Calculated properties

## NaRhS₂ (P3̄m1, no. 164)
PET-OMAD-S (machine-learned potential) results
formation energy from the elements: -0.8 eV per atom

## NaAlSbH (P6₃mc, no. 186), lattice parameters set to NaAlAsH values
evGW0@r²SCAN results
theoretical direct band gap: 3.806 eV

## GeSe₂ (germanium diselenide) (P3̄m1, no. 164)
HSE06 results
remark: doubtful: it relaxed to a cell whose proportions differ from the given one's by over 8%
maximum zone-centre phonon frequency ω_max of the modelled cell: 311.8 1/cm

## ordered Hg₀.₅Cd₀.₅Se₀.₇₅Te₀.₂₅ (Pm, no. 6), +1.5% isotropic strain within the (100) plane
SG4 results
mean atomic volume: 31 A^3/atom

## Ti4C2GeSn (P-6m2)
SevenNet-l3i5 (machine-learned potential) results
K_0: 131 GPa

## Na₂AgPO₄ (I4̄2m, no. 121)
r2SCAN results
mean atomic volume: 14 A^3/atom

## Rb₂LaScS₄ (P3̄m1, no. 164)
optB86b-vdW results
electron effective mass m*: 0.80 m_e

## Ca₃SbBrCl₂ (P4/mmm, no. 123)
PBEsol results
remark: without LO-TO splitting
ω_max(Γ): 266 1/cm

## BaMgS₂O₈ (R3̄, no. 148), -1.2% isotropic strain within the (101̄0) plane
SevenNet-0+D3(BJ) (machine-learned potential) results
strain energy: 1.234 meV/atom
average in-plane normal stress (+ tensile, − compressive): -1.314 GPa

## RbNaLi2S2 (P4mm)
PBEsol results
total (electronic + ionic) dielectric constant: 9

## c-Zr3N4 (I-43d), -1% biaxial strain in the (001) plane
HSE06 results
remark: without LO-TO splitting
ω_max(Γ): 695 1/cm

## BiSbS₃ (P2₁/m, no. 11)
r2SCAN results
lowest zone-center optical phonon frequency (negative if imaginary): -91.76 1/cm